Computed values

[ωB97M-V//r2SCAN+rVV10] (010) surface of fluorinated β-Ga2O3, 11.6 F atoms/nm², reaction Ga(dmae)2* + F* → Ga vacancy + GaF(dmae)2(g) (dmae = 2-dimethylaminoethoxide) at a top Ga atom (originally bonded to 3 F and 2 O), surface unit cell of 1.37 nm² (remark: not checked against measurements; a state may be metastable; the surface is metastable, as it has a lower form): etch product desorption energy = 5.92 eV
[HSE06-D3(BJ)//r2SCAN+rVV10] ScF3 (100) facet at its site of sixfold coordination, reaction ScCl* + 2 F* → Sc vacancy + ScF2Cl(g) at a top Sc atom (originally bonded to 6 F), surface unit cell of 1.62 nm² (remark: not checked against measurements; includes a rearrangement of the surface; the vacancy's form may be peculiar to r2SCAN+rVV10): etch product desorption energy = 5.09 eV
[r2SCAN+rVV10] NiCl2(10-14), reaction Ni(N2H4)* + 2 Cl* → Ni vacancy + NiCl2(N2H4)(g) at a top Ni atom (originally bonded to 5 Cl), surface unit cell of 1.44 nm² (remark: not checked against measurements): etch product desorption energy = 3.43 eV
[HSE06-D3(BJ)//r2SCAN+rVV10] bare α-Al2O3(0001), reaction AlCl3(NH3)2* + 3 H* (on O) → Al vacancy holding 3 H + AlCl3(NH3)2(g) at a top Al atom (originally bonded to 3 O), 1.37 nm² cell (remark: not checked against measurements; a state may be metastable): etch product desorption energy = 3.47 eV
[RPBE//r2SCAN+rVV10] MgCl2(10-14), reaction Mg(TMEDA)* + 2 Cl* → Mg vacancy + MgCl2(TMEDA)(g) (TMEDA = tetramethylethylenediamine) at a top Mg atom (originally bonded to 5 Cl), surface unit cell of 1.56 nm² (remark: not checked against measurements): etch product desorption energy = 0.53 eV
[rev-vdW-DF2//r2SCAN+rVV10] amorphous HfO2 film surface carrying 6.7 fluorine atoms per nm², reaction Hf(hfac)4* → Hf vacancy + Hf(hfac)4(g) at a top Hf atom (originally bonded to 5 F and 1 O), surface unit cell of 1.19 nm² (remark: not checked against measurements; a state may be metastable; crowded by its periodic images; one patch of a glass that a learned potential made; the surface is metastable, as it has a lower form): etch product desorption energy = 1.77 eV
[rev-vdW-DF2//r2SCAN+rVV10] LaF3(0001), reaction La(CH3)* + 2 F* → La vacancy + LaF2(CH3)(g) at a top La atom (originally bonded to 9 F), surface unit cell of 1.33 nm² (remark: not checked against measurements): etch product desorption energy = 5.18 eV
[RPBE//r2SCAN+rVV10] surface site with coordination number 5 on α-AlF3(01-12), reaction Al(THF)* + 3 F* → Al vacancy + AlF3(THF)(g) at a top Al atom (originally bonded to 5 F), surface unit cell of 1.92 nm² (remark: not checked against measurements): etch product desorption energy = 2.71 eV
[r2SCAN+rVV10] CoCl2(10-14), reaction Co(OCH3)2* → Co vacancy + Co(OCH3)2(g) at a top Co atom (originally bonded to 5 Cl), surface unit cell of 1.49 nm² (remark: not checked against measurements): etch product desorption energy = 3.47 eV
[RPBE//r2SCAN+rVV10] LaCl3(10-10), reaction La(THF)* + 3 Cl* → La vacancy + LaCl3(THF)(g) at a top La atom (originally bonded to 8 Cl), surface unit cell of 1.96 nm² (remark: not checked against measurements): etch product desorption energy = 1.66 eV
[RPBE//r2SCAN+rVV10] (-111) crystal plane of beta-phase ZrF4, as a surface, reaction Zr(hfac)4* → Zr vacancy + Zr(hfac)4(g) at a top Zr atom (originally bonded to 6 F), surface unit cell of 1.80 nm² (remark: not checked against measurements; crowded by its periodic images): etch product desorption energy = -0.85 eV
[rev-vdW-DF2//r2SCAN+rVV10] HfF4 (100) with one HfF4 unit added, reaction Hf(C2H5)* + 3 F* → HfF3(C2H5)(g) at the added Hf atom (originally bonded to 6 F), surface unit cell of 1.52 nm² (remark: not checked against measurements): etch product desorption energy = 1.32 eV
[r2SCAN+rVV10] fluorinated m-ZrO2(-111) with 18.0 F/nm², reaction Zr(NMe2)2* + 2 F* → Zr vacancy + ZrF2(NMe2)2(g) at a top Zr atom (originally bonded to already come out onto the surface, 6.4 Å from its site, and has 6 F), 1.33 nm² supercell with the surface rebuilt (remark: not checked against measurements; includes a rearrangement of the surface; the surface has many rebuilt forms, and lower ones may exist; the surface is metastable, as it has a lower form): etch product desorption energy = 3.18 eV
[HSE06-D3(BJ)//r2SCAN+rVV10] SnF4(001), reaction Sn(OCH3)* + 3 F* → Sn vacancy + SnF3(OCH3)(g) at a top Sn atom (originally bonded to 6 F), surface unit cell of 1.65 nm² (remark: not checked against measurements): etch product desorption energy = 4.21 eV
[rev-vdW-DF2//r2SCAN+rVV10] (100) crystal plane of beta-phase ZrF4, as a surface, reaction ZrI3* + F* → Zr vacancy + ZrFI3(g) at a top Zr atom (originally bonded to 6 F), surface unit cell of 1.54 nm² (remark: not checked against measurements): etch product desorption energy = 1.30 eV
[r2SCAN+rVV10] fluorinated rutile SnO2(110) slab with 9.3 surface F per nm², reaction SnCl* + 3 F* → Sn vacancy + SnF3Cl(g) at a top Sn atom (originally bonded to 5 O and 1 F), surface unit cell of 1.29 nm² (remark: not checked against measurements; sensitive to the slab's thickness): etch product desorption energy = 5.76 eV
[r2SCAN+rVV10] clean In2O3(111), bixbyite (D5_3) structure, reaction In(CF3COO)3* + 3 H* (on O) → In vacancy holding 3 H + In(CF3COO)3(g) at a top In atom (originally bonded to 5 O), surface unit cell of 1.78 nm² (remark: not checked against measurements; a state may be metastable): etch product desorption energy = 4.81 eV
[RPBE//r2SCAN+rVV10] bare anatase TiO2(101), reaction Ti(HCOO)4* + 4 H* (on O) → Ti vacancy holding 4 H + Ti(HCOO)4(g) at a top Ti atom (originally bonded to 5 O), surface unit cell of 1.55 nm² (remark: not checked against measurements; the last uptake includes an O atom's return to its site): etch product desorption energy = 1.06 eV
[rev-vdW-DF2//r2SCAN+rVV10] InF3(01-12), reaction In(NMe2)2* + F* → In vacancy + InF(NMe2)2(g) at a top In atom (originally bonded to 6 F), surface unit cell of 1.17 nm² (remark: not checked against measurements): etch product desorption energy = 4.17 eV
[ωB97M-V//r2SCAN+rVV10] fluorinated wurtzite ZnO(10-10), with 11.9 F per nm², reaction Zn(acnac)* + F* → Zn vacancy + ZnF(acnac)(g) (acnac = 4-iminopent-2-en-2-olate) at a top Zn atom (originally bonded to 4 F and 1 O), 1.34 nm² cell (remark: not checked against measurements; the surface is metastable, as it has a lower form): etch product desorption energy = 2.72 eV
[ωB97M-V//r2SCAN+rVV10] bare bixbyite Y2O3(111), reaction YCl3(NH3)* + 3 H* (on O) → Y vacancy holding 3 H + YCl3(NH3)(g) at a top Y atom (originally bonded to 5 O), 1.94 nm² cell (remark: not checked against measurements; a state may be metastable): etch product desorption energy = 5.96 eV
[r2SCAN+rVV10] AgCl(100), reaction Ag(SMe2)* + Cl* → Ag vacancy + AgCl(SMe2)(g) at a top Ag atom (originally bonded to 4 Cl), surface unit cell of 1.81 nm² (remark: not checked against measurements; the whole slab distorted, so it may not be the real surface): etch product desorption energy = 2.44 eV